Computed values

orthorhombic Cr3PtB3 [Cmcm] / r²SCAN (remark: metallic, and in good metals electrons carry most of the heat) / Pugh's ductility index (B/G): 1.34 / compressional wave velocity: 6.30 km s⁻¹ / shear-wave speed c_s: 3.85 km s⁻¹ / average speed of sound: 4.25 km s⁻¹ / Debye temperature: 583 K / amorphous limit of the lattice thermal conductivity: 1.7 W/(m·K)
rhombohedral Sc4Pt2Cu [R-3m] / r²SCAN (remark: metallic, and in good metals electrons carry most of the heat) / Pugh's ductility index (B/G): 3.23 / compressional wave velocity: 4.49 km s⁻¹ / shear-wave speed c_s: 2.10 km s⁻¹ / average speed of sound: 2.36 km s⁻¹ / Debye temperature: 262 K / amorphous limit of the lattice thermal conductivity: 0.67 W/(m·K)
Mn2PtGa [P4/mmm] / r²SCAN (remark: metallic, and in good metals electrons carry most of the heat) / Pugh's ductility index (B/G): 2.34 / compressional wave velocity: 4.46 km s⁻¹ / shear-wave speed c_s: 2.33 km s⁻¹ / average speed of sound: 2.60 km s⁻¹ / Debye temperature: 318 K / amorphous limit of the lattice thermal conductivity: 0.85 W/(m·K)
Cd3Se2S [Cc] / r2SCAN+rVV10 / Pugh's ductility index (B/G): 3.81 / compressional wave velocity: 3.79 km s⁻¹ / shear-wave speed c_s: 1.67 km s⁻¹ / average speed of sound: 1.89 km s⁻¹ / Debye temperature: 187 K / amorphous limit of the lattice thermal conductivity: 0.44 W/(m·K)
rhombohedral barium hexafluorogermanate (BaGeF6) [R-3m] / r²SCAN / Pugh's ductility index (B/G): 2.17 / compressional wave velocity: 4.46 km s⁻¹ / shear-wave speed c_s: 2.38 km s⁻¹ / average speed of sound: 2.66 km s⁻¹ / Debye temperature: 330 K / amorphous limit of the lattice thermal conductivity: 0.89 W/(m·K)
monoclinic C7H8KNO3 [P21/c] / r2SCAN+rVV10 / Pugh's ductility index (B/G): 2.19 / compressional wave velocity: 4.03 km s⁻¹ / shear-wave speed c_s: 2.14 km s⁻¹ / average speed of sound: 2.39 km s⁻¹ / Debye temperature: 333 K / amorphous limit of the lattice thermal conductivity: 1.0 W/(m·K)
tetragonal calcium tantalum oxynitride (CaTaO2N) [I4/mcm] / r²SCAN / Pugh's ductility index (B/G): 1.53 / compressional wave velocity: 7.17 km s⁻¹ / shear-wave speed c_s: 4.23 km s⁻¹ / average speed of sound: 4.69 km s⁻¹ / Debye temperature: 607 K / amorphous limit of the lattice thermal conductivity: 1.6 W/(m·K)
orthorhombic La4PtTe3 [Cmmm] / r2SCAN+rVV10 (remark: metallic, and in good metals electrons carry most of the heat) / Pugh's ductility index (B/G): 2.17 / compressional wave velocity: 3.62 km s⁻¹ / shear-wave speed c_s: 1.93 km s⁻¹ / average speed of sound: 2.16 km s⁻¹ / Debye temperature: 201 K / amorphous limit of the lattice thermal conductivity: 0.41 W/(m·K)